{"compound": "amorphous SiBCN with 8 at.% H (Si₂₈B₂₄N₅₄C₈H₁₀ model)", "system": "one CO2 molecule, bottleneck in one cell, ring of 5 Si + 4 B + 1 C + 8 N, center 1.32 Å from the closest atom of the pristine glass, closest contact d(O–H) = 2.04 Å", "method": "r2SCAN+rVV10", "remark": "the glass is a bond-switching model; for the intact gas, which may also react with the glass", "length of the hop over the barrier [Å]": 5.0, "largest net move of an atom of the glass in the hop over the barrier [Å]": 0.5, "barrier of that single hop from its shallower side (at coarser settings) [eV]": 1.09, "barrier of that single hop from its deeper side (at coarser settings) [eV]": 1.15}
{"compound": "B/P co-doped amorphous silica (3 B and 2 P per 14 Si, Si₂₈B₆P₄O₇₅ supercell)", "system": "one Ar atom, at one cell's bottleneck, in a ring of 5 Si, 1 B, 1 P and 7 O atoms, centred 2.24 Å from the nearest atom of the undisturbed glass, closest contact Ar to B 2.65 Å", "method": "r2SCAN+rVV10", "remark": "the glass is a bond-switching model", "length of the hop over the barrier [Å]": 7.9, "largest net move of an atom of the glass in the hop over the barrier [Å]": 0.1, "barrier of that single hop from its shallower side (at coarser settings) [eV]": 1.06, "barrier of that single hop from its deeper side (at coarser settings) [eV]": 1.08}
{"compound": "densified form of amorphous SiO₂", "system": "one Xe atom, at the migration bottleneck of one glass model, inside a ring with 9 Si and 9 O members, centred 1.83 Å from the nearest atom before gas insertion, tightest contact 2.68 Å from guest Xe to host O", "method": "r2SCAN+rVV10", "remark": "the glass is a bond-switching model", "length of the hop over the barrier [Å]": 5.0, "largest net move of an atom of the glass in the hop over the barrier [Å]": 1.1, "barrier of that single hop from its shallower side (at coarser settings) [eV]": 0.72, "barrier of that single hop from its deeper side (at coarser settings) [eV]": 3.94}
{"compound": "Al₂SiO₅ in the amorphous state", "system": "one N2 molecule, in the ring of 4 Al, 2 Si and 6 O forming one cell's limiting constriction, whose centre lies 1.95 Å from the nearest atom of the undistorted network, shortest contact 2.46 Å for N···O", "method": "r2SCAN+rVV10", "remark": "a learned potential made the glass; bonds of the glass change", "length of the hop over the barrier [Å]": 4.5, "largest net move of an atom of the glass in the hop over the barrier [Å]": 0.3, "barrier of that single hop from its shallower side (at coarser settings) [eV]": 1.54, "barrier of that single hop from its deeper side (at coarser settings) [eV]": 1.74}
{"compound": "methylated silica glass (SiCOH) with three Si atoms per methyl group (simulation cell Si₃₀C₁₀O₅₅H₃₀)", "system": "one Cl2 molecule, in a ring of 13 Si and 13 O atoms at the bottleneck of a single cell, with a closest contact of 2.61 Å (Cl–H), centered 1.66 Å from the nearest atom in the unperturbed amorphous structure", "method": "r2SCAN+rVV10", "remark": "the glass is a bond-switching model; a lower path may be missing", "length of the hop over the barrier [Å]": 5.9, "largest net move of an atom of the glass in the hop over the barrier [Å]": 1.8, "barrier of that single hop from its shallower side (at coarser settings) [eV]": 0.44, "barrier of that single hop from its deeper side (at coarser settings) [eV]": 1.09}
{"compound": "a-C:H network whose H atomic fraction is 36% (represented by C₉₆H₅₄)", "system": "one H2O molecule, in one cell's bottleneck window, ringed by 21 C atoms, centered 1.31 Å from the nearest glass atom before guest insertion, minimum H–C separation 1.73 Å", "method": "r2SCAN+rVV10", "remark": "the glass is a bond-switching model; for the intact gas, which may also react with the glass", "length of the hop over the barrier [Å]": 4.3, "largest net move of an atom of the glass in the hop over the barrier [Å]": 0.2, "barrier of that single hop from its shallower side (at coarser settings) [eV]": 1.13, "barrier of that single hop from its deeper side (at coarser settings) [eV]": 1.40}
{"compound": "organosilicate glass (SiCOH) with CH2 as a quarter of its bridges (modelled as Si32C16O48H32)", "system": "one N2 molecule, at one cell's bottleneck, in a ring of 7 Si and 7 O atoms, centred 2.47 Å from the nearest atom of the undisturbed glass, closest contact N to O 2.69 Å", "method": "r2SCAN+rVV10", "remark": "the glass is a bond-switching model", "length of the hop over the barrier [Å]": 5.8, "largest net move of an atom of the glass in the hop over the barrier [Å]": 0.5, "barrier of that single hop from its shallower side (at coarser settings) [eV]": 0.56, "barrier of that single hop from its deeper side (at coarser settings) [eV]": 0.65}
{"compound": "a-SiO₂ with OH:Si = 1:6 (Si₃₆O₇₅H₆ cell)", "system": "one He atom, single-cell bottleneck, center-to-nearest-atom distance 2.49 Å in the pristine glass, closest approach 2.55 Å between He and O", "method": "r2SCAN+rVV10", "remark": "the glass is a bond-switching model", "length of the hop over the barrier [Å]": 3.5, "largest net move of an atom of the glass in the hop over the barrier [Å]": 0.1, "barrier of that single hop from its shallower side (at coarser settings) [eV]": 0.05, "barrier of that single hop from its deeper side (at coarser settings) [eV]": 0.10}